r2SCAN+rVV10 predicts that a shorted capacitor of polar (Pca21) Hf0.5Zr0.5O2 (001) between Mo(110) electrodes (8 cation planes thick, ordered alloy, bcc Mo strained to fit the film, abrupt single-domain model, polarization counted from cubic fluorite, with W in place of the metal of the electrode's first plane at its top interface, polarized away from the top interface, at the interface that the polarization points away from) (remark: not checked against measurements) has an areal density of contacts from the film's O to the electrode's W of 18.9 per nm², a shortest length of contacts from the film's O to the electrode's W of 2.07 Å, a mean length of contacts from the film's O to the electrode's W of 2.18 Å, an areal density of contacts from the film's Zr to the electrode's W of 13.9 per nm², a shortest length of contacts from the film's Zr to the electrode's W of 2.93 Å and a mean length of contacts from the film's Zr to the electrode's W of 3.41 Å.